anatase TiO2, -1% axial strain in the [001] direction | HSE | computed band gap 3.56 eV; vs expt.: unstrained TiO2 (anatase, I41/amd): band gap = 3.23 eV
Al2Ge4O11 (space group P-1) | HSE06@PBE | computed band gap 4.20 eV
ordered In0.75Al0.25N (space group Cm) | GGA-PBE | computed band gap 0.44 eV
TiSi3O8 (space group Cmmm), (100) biaxial strain, ε = -1.6% | r2SCANh | computed band gap 3.37 eV